Simulation summary

According to vdW-DF-cx, a neutral Mg-on-Sb antisite in Mg7Sb (P-6m2) (48-atom cell, Mg-rich) (remark: doubtful: it includes the strain energy of another functional's geometry) has an E_form of 0.1 eV.